r2SCAN predicts that TiPd(110) (P4/mmm, tetragonal) (thickness t = 15.8 Å) has a density of states within about 0.2 eV of the Fermi energy of 1.316 states/eV per atom.
HISS predicts that chromium monosilicide (P4/nmm, tetragonal) has a density of states within about 0.2 eV of the Fermi energy of 0.172 states/eV per atom and a mean Fermi speed of 3.971 10⁵ m/s.
PBEsol predicts that Zr₂MnRh(110) (P4/mmm, tetragonal) (thickness t = 11.3 Å) has a density of states within about 0.2 eV of the Fermi energy of 0.767 states/eV per atom, a spin polarization near the Fermi level of -41.07 % and a max. atomic spin moment m_s of 2.415 μB.
LDA predicts that the (10-10) surface of BaSr (P-3m1) (3.7 Å film) (remark: doubtful) has a density of states within about 0.2 eV of the Fermi energy of 2.599 states/eV per atom.
HSE12+SOC predicts that a (100) slab of SrMgAg (with a thickness of about 9 Å, orientation given in the ordered crystal's own axes) has a density of states within about 0.2 eV of the Fermi energy of 0.420 states/eV per atom.
HISS+SOC predicts that YGeS(101) (P4/nmm, tetragonal) (thickness t = 10.3 Å) (remark: doubtful) has a density of states within about 0.2 eV of the Fermi energy of 0.145 states/eV per atom.
MS-B86bl gives CaMgPt₂Al₂(10-10) (P-3m1, trigonal) (thickness t = 7.6 Å) a density of states within about 0.2 eV of the Fermi energy of 0.433 states/eV per atom.
r2SCAN predicts that Pd6AuZn2 (Fmmm) has a density of states within about 0.2 eV of the Fermi energy of 0.478 states/eV per atom.
r2SCAN predicts that the (11-20) surface of TiAgIn (P63/mmc) (4.6 Å film) has a density of states within about 0.2 eV of the Fermi energy of 1.008 states/eV per atom.
PBEsol gives Ti₂TaW₂Mo₄(100) (C2/m, monoclinic) (thickness t = 12.7 Å) a density of states within about 0.2 eV of the Fermi energy of 0.892 states/eV per atom.
PBEsol gives RhNi₃Si₂(010) (Pmc2₁, orthorhombic) (thickness t = 6.9 Å) a density of states within about 0.2 eV of the Fermi energy of 0.413 states/eV per atom.
PBEsol gives CaHf₄Zn₅ (P4/mmm, tetragonal) a density of states within about 0.2 eV of the Fermi energy of 0.431 states/eV per atom, a VRH shear modulus G of 46.42 GPa, a Hill-averaged Young's modulus of 120.4 GPa, an elastic stiffness constant C11 of 128.1 GPa, an elastic stiffness constant C12 of 84.73 GPa and an elastic stiffness constant C13 of 80.70 GPa.
PBEsol predicts that Pt₂Ni₅(001) (C2/m, monoclinic) (thickness t = 17.0 Å) has a density of states within about 0.2 eV of the Fermi energy of 1.624 states/eV per atom, a spin polarization near the Fermi level of -64.46 % and a max. atomic spin moment m_s of 0.830 μB.
HISS+SOC gives CaYPt₂(110) (P4/mmm, tetragonal) (thickness t = 4.9 Å) a density of states within about 0.2 eV of the Fermi energy of 0.439 states/eV per atom.
r²SCAN+SOC predicts that AuZn₅(001) (P2₁/m, monoclinic) (thickness t = 11.3 Å) (remark: doubtful) has a density of states within about 0.2 eV of the Fermi energy of 0.263 states/eV per atom.
PBEsol gives FeNi₅ (Cmmm, orthorhombic) a density of states within about 0.2 eV of the Fermi energy of 0.956 states/eV per atom, a spin polarization near the Fermi level of -66.70 %, a VRH shear modulus G of 110.1 GPa, a Hill-averaged Young's modulus of 284.1 GPa, a max. atomic spin moment m_s of 2.802 μB and a Hill-averaged Poisson ratio of 0.291.
PBEsol predicts that the (100) surface of BaPd2SnSb (P4/nmm) (7.0 Å film) has a density of states within about 0.2 eV of the Fermi energy of 0.692 states/eV per atom.
HSE06 predicts that a (100) film of Ta3W2Mo (about 8 Å thick (on the ordered crystal's own axes), with Co for the outermost W) has a density of states within about 0.2 eV of the Fermi energy of 0.516 states/eV per atom, a spin polarization near the Fermi level of -10.49 % and a max. atomic spin moment m_s of 1.938 μB.
HSE06 gives the (11-20) surface of Zr10Ga6N (P-31m) (8.1 Å film) a density of states within about 0.2 eV of the Fermi energy of 0.754 states/eV per atom.
r2SCAN predicts that MgPt₈(110) (I4/mmm, tetragonal) (thickness t = 17.6 Å) has a density of states within about 0.2 eV of the Fermi energy of 0.990 states/eV per atom.
r2SCAN predicts that the (100) surface of MnCu4S5 (I-4) (16.2 Å film) has a density of states within about 0.2 eV of the Fermi energy of 0.663 states/eV per atom, a spin polarization near the Fermi level of 23.39 % and a max. atomic spin moment m_s of 3.590 μB.
BEEF-vdW gives Nb₁₁Mo(010) (Cmmm, orthorhombic) (thickness t = 6.9 Å) a density of states within about 0.2 eV of the Fermi energy of 1.324 states/eV per atom.
r²SCAN+rVV10 gives a sheet of VTeSe4 (P-1) (2 layers) a density of states within about 0.2 eV of the Fermi energy of 0.332 states/eV per atom.
PBEsol predicts that a (110) slab of PtCuAl (thickness ≈ 8 Å) has a density of states within about 0.2 eV of the Fermi energy of 0.384 states/eV per atom.
optB86b-vdW gives Hf₃Ti₃Ge₂Si(10-10) (P-62m, hexagonal) (thickness t = 12.1 Å) a density of states within about 0.2 eV of the Fermi energy of 0.918 states/eV per atom.
HSE06 predicts that the (110) surface of Cs2TcBr6 (Fm-3m) (7.4 Å film) (remark: doubtful: the average over energy may be far from the value at the Fermi level itself, and can even change the other way) has a density of states within about 0.2 eV of the Fermi energy of 0.508 states/eV per atom.
HSE06 gives YNiGa(010) (Pnma, orthorhombic) (thickness t = 8.5 Å) a density of states within about 0.2 eV of the Fermi energy of 0.466 states/eV per atom.
PBEsol predicts that a (010) slab of Mg₂NiGa₃ (thickness: approx. 8 Å, indexing: ordered cell, substitution: In for outermost Mg) has a density of states within about 0.2 eV of the Fermi energy of 0.387 states/eV per atom.
r2SCAN gives SrIr2Si2 (P4/nmm) a density of states within about 0.2 eV of the Fermi energy of 0.420 states/eV per atom.
PBEsol predicts that a (110) slab of WCu₄Al₃ (roughly 8 Å in thickness, outermost Al sites occupied by Ta) has a density of states within about 0.2 eV of the Fermi energy of 0.673 states/eV per atom.
HSE06 gives YIrBi(10-10) (P-62m, hexagonal) (thickness t = 19.7 Å) a density of states within about 0.2 eV of the Fermi energy of 0.403 states/eV per atom.
HSE06 gives a (10-10) film of HfNbCSn (about 8 Å thick, with Pb for the outermost Sn) a density of states within about 0.2 eV of the Fermi energy of 0.496 states/eV per atom.